DFT results

r2SCAN+rVV10 predicts that an M-phase (P21/c) ZrO2 (-111) film with 5 layers of metal ions and vacuum on both sides (each face losing 2 O per 44 Å² and gaining 2 F for every O lost) (remark: not checked against measurements) has a mean bond length of F bound to 1 cation (at the face with the higher vacuum level) of 1.90 Å, a mean Bader charge of F bound to 1 cation (at the face with the higher vacuum level) of -0.67 e, a mean bond length of F bound to 2 cations (at the face with the higher vacuum level) of 2.12 Å, a mean Bader charge of F bound to 2 cations (at the face with the higher vacuum level) of -0.74 e, a mean bond length of F bound to 3 cations (at the face with the higher vacuum level) of 2.25 Å and a mean Bader charge of F bound to 3 cations (at the face with the higher vacuum level) of -0.79 e. r2SCAN+rVV10 predicts that a free-standing Hf0.5Zr0.5O2 slab (parent phase: polar orthorhombic Pca21, orientation: (110), cation layers: 8) (Ps along c, interleaved Hf and Zr atomic layers, double-sided HF adsorption, 3 per side per 37 Å² cell) (remark: not checked against measurements) has a mean bond length of F bound to 1 cation (at the surface) of 1.97 Å, a mean Bader charge of F bound to 1 cation (at the surface) of -0.73 e, a mean bond length of F bound to 2 cations (at the surface) of 2.17 Å, a mean Bader charge of F bound to 2 cations (at the surface) of -0.78 e, a mean bond length of O bound to 3 cations (at the surface) of 2.09 Å and a mean Bader charge of O bound to 3 cations (at the surface) of -1.31 e.